Within ωB97M(2)//PBE0-D3(BJ), the gas-phase reaction Rh(EtCp)(cod) → Rh(CH3)(cod) + cyclo[C(CH2)CHCHCHCH] (cod: 1,5-cyclooctadiene) (remark: not checked against measurements) is found to have a molar enthalpy of reaction at 298 K of 348.3 kJ/mol.

Within PBE0-D3(BJ), the gas-phase reaction AgEt → AgH + C2H4 (remark: not checked against measurements) is found to have a reaction enthalpy change, ΔH_rxn (298 K) of 99.9 kJ/mol and an entropy change of the reaction at 298 K and 1 bar of 127 J/(mol K).

the gas-phase reaction SiH3Me + HF → SiH3F + CH4 was studied in ωB97M-V//PBE0-D3(BJ), where its reaction enthalpy change, ΔH_rxn (298 K) equals -126.8 kJ/mol, its ΔG (298 K, 1 bar) equals -126 kJ/mol, its ΔG (500 K, 1 bar) equals -124 kJ/mol and its ΔG (700 K, 1 bar) equals -121 kJ/mol.

the gas-phase reaction As(OEt)3 + H2O → As(OH)(OEt)2 + EtOH was studied in ωB97M(2)//PBE0-D3(BJ) (remark: not checked against measurements), where its reaction enthalpy change, ΔH_rxn (298 K) equals 3.5 kJ/mol.

the gas-phase reaction CoCp2 + Si(NH2)4 → Co(NHSi(NH2)3)Cp + CpH (second reactant: a molecular model of an amino group; surface modeled: silicon nitride) was studied in ωB97M-V//ωB97X-D3(BJ) (remark: not checked against measurements; the new group bends back onto the metal, which a surface may not allow; a ground state's spin is unsure), where its enthalpy change from reactants to products at 298 K equals 70.9 kJ/mol, its ΔG of reaction at 100 °C and 1 bar equals 55.1 kJ/mol, its ΔG of reaction at 200 °C and 1 bar equals 51.6 kJ/mol, its ΔG of reaction at 300 °C and 1 bar equals 48.2 kJ/mol and its ΔG of reaction at 400 °C and 1 bar equals 44.9 kJ/mol.

the gas-phase protolysis Pt(CH3)2(cod) + HCOOH → Pt(HCOO)(CH3)(cod) + CH4 (cod: 1,5-cyclooctadiene) was studied in ωB97M-V//ωB97X-D3(BJ) (remark: this method missed its lab check on transition metals' reaction enthalpies), where its enthalpy change from reactants to products at 298 K equals -67.1 kJ/mol, its ΔG of reaction at 100 °C and 1 bar equals -56.2 kJ/mol, its ΔG of reaction at 200 °C and 1 bar equals -52.6 kJ/mol, its ΔG of reaction at 300 °C and 1 bar equals -48.9 kJ/mol and its ΔG of reaction at 400 °C and 1 bar equals -45.1 kJ/mol.

Within ωB97M-V//ωB97X-D3(BJ), the gas-phase ligand exchange Cu(Me-amd) + AlCl3 → CuCl + Al(Me-amd)Cl2 (Me-amd: N,N'-dimethylacetamidinate) (remark: not checked against measurements) is found to have an enthalpy change from reactants to products at 298 K of -145.9 kJ/mol, a ΔG of reaction at 100 °C and 1 bar of -140.4 kJ/mol, a ΔG of reaction at 200 °C and 1 bar of -138.0 kJ/mol, a ΔG of reaction at 300 °C and 1 bar of -135.4 kJ/mol and a ΔG of reaction at 400 °C and 1 bar of -132.8 kJ/mol.

Within PBE0-D3(BJ), the gas-phase reaction Ge(OEt)4 + H2S → Ge(OEt)3(SH) + EtOH (remark: not checked against measurements) is found to have a reaction enthalpy change, ΔH_rxn (298 K) of -10.6 kJ/mol and an entropy change of the reaction at 298 K and 1 bar of 39 J/(mol K).

the gas-phase protolysis ScCp3 + HCl → ScCp2Cl + CpH was studied in PW6B95-D3(BJ)//ωB97X-D3(BJ) (remark: the same calculation in ωB97M-V missed its lab check on transition metals' reaction enthalpies), where its enthalpy change from reactants to products at 298 K equals -83.8 kJ/mol.

Within ωB97M-V//ωB97X-D3(BJ), the insertion channel of the gas-phase SiCl2 + WO2Cl2 reaction leading to WO2(SiCl3)Cl (remark: this method missed its lab check on transition metals' reaction enthalpies) is found to have an enthalpy change from reactants to products at 298 K of -104.0 kJ/mol, a ΔG of reaction at 100 °C and 1 bar of -41.7 kJ/mol, a ΔG of reaction at 200 °C and 1 bar of -23.7 kJ/mol, a ΔG of reaction at 300 °C and 1 bar of -5.7 kJ/mol and a ΔG of reaction at 400 °C and 1 bar of 12.3 kJ/mol.

Within CCSD(T)//PBE0-D3(BJ), the gas-phase reaction Al(CH3)Br2 → AlBr + CH3Br (remark: not checked against measurements) is found to have a molar enthalpy of reaction at 298 K of 279.9 kJ/mol.

Within r²SCAN-D4//PBE0-D3(BJ), the gas-phase reaction AlF2I → AlFI + F (remark: not checked against measurements) is found to have a molar enthalpy of reaction at 298 K of 620.7 kJ/mol.